Computed values

amorphous InGaZnO4 of low density (4.75 g/cm³), O atom (bonded to 2 In and 1 Zn; 2.85 Å from the defect) at interstitial H (charge +1; as a hydroxyl; nearest metals Ga at 2.6 Å, In at 2.8 Å, Ga at 2.9 Å, Zn at 3.0 Å and Zn at 3.4 Å) / LAK on r2SCAN geometries (remark: such values missed their lab check; a learned potential made the glass; the sign means little, as η is near 1) / electric quadrupole coupling constant C_Q of the O-17 nucleus: -5.11 MHz
pseudomorphic Cu on Ti(0001), 3 monolayers / r2SCAN+rVV10 (remark: the slab's magnetism may be an artefact) / Φ: 4.54 eV / closest film–substrate contact to Ti, first film layer: 2.66 angstrom / absolute Hirshfeld spin moment per atom of the top layer: 0.00 μ_B / d-band center of the top layer relative to the Fermi level: -2.16 eV
monoclinic HfO2 in P2_1/c, O–O defect pair (O_i–O_i), charge +1, spin 1/2, about C1 symmetry, nucleus: Hf with 8 O at 2.08 to 2.26 Å, 2.21 Å from the atom with the most spin / DFT-HSE06 / atomic spin population (Voronoi partitioning): -0.011 electrons / p-orbital spin population in the atom's PAW sphere: -0.001 electrons / d-orbital spin population in the atom's PAW sphere: -0.011 electrons
the gas-phase dissociative ionization e⁻ + HSCH2CH2SH → CH2CH2SH⁺ (rearranged) + SH + 2 e⁻, parent molecule: 1,2-ethanedithiol / PBE0-D3(BJ)//ωB97X-D3(BJ) (remark: not checked against measurements) / thermodynamic threshold energy at 0 K: 9.76 eV
a-SiO2 (4.1 OH/nm²), reaction [C3H8Si]H* + RuO4 → [C3H8Si]ORuO2(OH)* at a full inhibitor layer of (dimethylamino)trimethylsilane (bound by SiMe3(NMe2) + H* → SiC3H9* + C2H7N; 2.8 per nm²), less one molecule per cell,, surface cell area 1.45 nm² / r2SCAN+rVV10 (remark: one patch of a glass that a learned potential made; the slab has a lower form) / Bader partial charge on the reacting C atom in the transition-state structure: -0.74 e / Bader partial charge on the reacting H atom in the transition-state structure: 0.40 e
interstitial H near the interface between nitrided SiO2 and the polar faces of 4H-SiC, 4.9 Å into the 4H-SiC from interface 1, the Si face, (0001), of 4H-SiC against nitrided SiO2, bonded to 1 C + 1 Si at charge +1, bonded to 2 Si at charge -1 / HISS (remark: one site in one model; a metastable level in HSE06; the same calculation in HSE06 missed its lab check) / Et − Ev (+1/0), 4H-SiC: 3.18 eV
zinc-blende InAs, F atom occupying an As lattice site, off-centre F configuration with q = +2, phonon–electron scattering omitted / HSE06 (partly with r2SCAN force constants) + T-matrix and Boltzmann transport (remark: the same calculation in r2SCAN missed its lab check on dopants that give free carriers; the defect's scattering is probably a little low) / κL at 300 K with 1 × 10¹⁷ defects/cm³: 27.1 W/mK / κ_lat(300 K) at a defect concentration of 1×10¹⁸ cm⁻³: 25.5 W/mK / lattice thermal conductivity κl (300 K, 1e19 defects/cm³): 18.8 W/mK / lattice thermal conductivity κL (300 K, 1e20 defects/cm³): 9.16 W/mK / κ_lat(300 K) at a defect concentration of 1×10²¹ cm⁻³: 3.59 W/mK
gas-phase DEA pathway of MgCl(OH) with MgCl⁻ as the ionic fragment and OH as the neutral fragment / ωB97M-V//ωB97X-D3(BJ) (remark: not checked against measurements) / thermodynamic threshold energy at 0 K: 3.04 eV
α-Al2O3(0001), hydroxylated, 15.3 bridging OH groups/nm², reaction O-SiMe3* + Al2Me6 → O-Al2Me5* + SiMe4 (inhibitor's displacement; following O-H* + SiMe3(NMe2) → O-SiMe3* + HNMe2; the grafted Si is bonded to one O of the surface), 1.37 nm² supercell / RPBE//r2SCAN+rVV10 (remark: not checked against measurements; other bonds change too) / reaction energy from separated reactants to separated products: -0.70 eV / reaction energy to the adsorbed product state, referenced to the separated reactants, before desorption: -0.44 eV / desorption energy of the gas-phase product: -0.26 eV
electron-induced heterolytic cleavage TaF5(NH3) → TaF4(NH3)⁺ + F⁻ in the gas phase / PBE0-D3(BJ)//ωB97X-D3(BJ) (remark: not checked against measurements) / thermodynamic threshold energy at 0 K: 9.37 eV
clean (110) surface of tungsten, reaction HfCl4 → HfCl3* + Cl* at a full inhibitor layer of 1-hexyne (bound by BuCCH → C6H9* + ½ H2; 5.4 per nm²), less one molecule per cell,, surface cell area 1.48 nm² / optB88-vdW//r2SCAN+rVV10 (remark: not checked against measurements; other bonds change too) / reaction energy with the products still adsorbed, referenced to the separated reactants: -0.04 eV
dissociation of adsorbed CH2CNH into CH2CN* and H* on Al-terminated RuAl(100) / rev-vdW-DF2 (remark: this method missed its lab check) / Ea from the adsorbed reactant: 1.60 eV / apparent activation energy relative to the gas-phase reactant: -0.85 eV
zinc-blende GeSi in F-43m, Ir on Ge's site / G₀W₀@r2SCAN + r2SCAN relaxation energies (remark: spin-orbit coupling matters here, and is left out; less sure for a partly filled d or f shell; not converged with the cell's size; not checked against measurements) / ε(+/0) − Ev: 0.40 eV / acceptor ionization energy (0/-): 0.86 eV
h-BN in P63/mmc, S on N's site / r2SCAN+rVV10 / number of unpaired spins in charge state +1: 0.0 / number of unpaired spins in charge state 0: 1 / number of unpaired spins in charge state -1: 0.0 / m_loc(S), q = 0, PAW-sphere projection: 0.03 μ_B
polar orthorhombic (Pca21) Hf0.5Zr0.5O2 with Y on 6.25% of the cation sites and compensating vacancies on 1.56% of the O sites, clamped to the polar phase's (001) plane at -1% biaxial strain, in its own lowest orientation, one quasi-random Hf15Zr15Y2O63 cell / r2SCAN+rVV10 / volume per cation: 33.41 Å3 / in-plane film stress, averaged over the two in-plane directions (tensile > 0): -4.7 GPa
intermetallic CaAu4Cd2 in I4/mmm, structure optimized with r2SCAN / DFT-r2SCAN / ρ₀λ product along a (constant mean free path approximation): 15.3 ×10⁻¹⁶ Ω m² / ρ₀λ product along c (constant mean free path approximation): 17.2 ×10⁻¹⁶ Ω m² / resistivity-mean free path product ρλ in the constant-λ approximation (from the orientationally averaged conductivity): 15.9 ×10⁻¹⁶ Ω m²
monoclinic ZrO2, Re atom occupying a Zr lattice site, M_tot = 1 μ_B at q = -4, M_tot = 0 μ_B at q = -5 / DFT-r2SCAN (remark: one charge is never the lowest (negative U); this method missed its lab check) / ε(4-/5-) − Ev: 4.05 eV / Ec − ε(4-/5-): 0.10 eV
gas-phase reaction Mo(CO)5(PMe3) → Mo(CO)4(PMe3) + CO / PBE0-D3(BJ) (remark: this method missed its lab check) / reaction enthalpy for bond cleavage at 298 K: 176.9 kJ/mol / molar reaction entropy Δ_rS_m at 298 K and 1 bar: 147 J/(mol K)
CH3C(C)CH adsorbed on Ru(0001) / r2SCAN+rVV10//rev-vdW-DF2 (remark: the same calculation in rev-vdW-DF2 missed its lab check) / formation energy w.r.t. CH4(g) + H2(g): 3.21 eV
wurtzite AlN co-doped with Zn (16.7% of cation sites) and Hf (16.7% of cation sites), (0001) film, biaxial strain ε = +1%, one Al32Zn8Hf8N48 quasirandom cell, no domain walls / r2SCAN+rVV10 (remark: this method missed its lab check) / effective thin-film piezoelectric coefficient d33,f (substrate-clamped, along the surface normal): 9.95 pm/V
monoclinic HfO2(001) sandwiched between Ti3AlC(001) electrodes, added O atom (bonded to 1 Al at 1.83 Å and 4 Ti at 2.03 to 2.06 Å; 4.1 Å into the electrode from the electrode's outer plane) at interstitial O (4.1 Å into the electrode from the electrode's outer plane) in a stack / r2SCAN ΔSCF (remark: atoms' shifts narrowly missed their lab check; one small model of the interface; the stack's own moments are left out; the shift's zero is unsure by a few tenths of an eV; includes this model's interface dipole) / O 1s binding energy minus its mean over atoms 3 to 5.5 Å from the metal in monoclinic HfO2(001) without the defect: -0.10 eV
gaseous Ta(vinyl)F4⁻, doublet, anion of: tetrafluoro(vinyl)tantalum / ωB97X-D3(BJ) / Hirshfeld charge q(Ta): 0.65 e / total Hirshfeld charge on the vinyl (C2H3) moiety: -0.41 e / minimum Hirshfeld charge on a single F atom: -0.34 e / most positive fluorine Hirshfeld atomic charge: -0.28 e / Hirshfeld spin population ρ_spin(Ta): 0.54 / vinyl Hirshfeld spin population: 0.36
diamond cubic Si in Fd-3m, interstitial Os, charge +1, spin 1/2, about D2d symmetry, nucleus: Si with 4 Si at 2.35 to 2.36 Å, 4.53 Å from the atom with the most spin, mean of 4 alike / PBEsol on HSE06 geometries (remark: sensitive to the k-mesh) / atomic spin population (Voronoi partitioning): 0.015 electrons
an isolated pair of neutral K and Mo atoms, lowest electronic state found, relative to the separate atoms / scalar-relativistic Hartree-Fock (remark: not checked against measurements) / interaction potential at an internuclear distance of 0.6 Å: 838.5 eV / interaction potential at an internuclear distance of 0.7 Å: 515.1 eV / interaction potential at an internuclear distance of 0.8 Å: 321.9 eV / interaction potential at an internuclear distance of 0.9 Å: 202.0 eV / interaction potential at an internuclear distance of 1 Å: 131.7 eV / interaction potential at an internuclear distance of 1.1 Å: 89.09 eV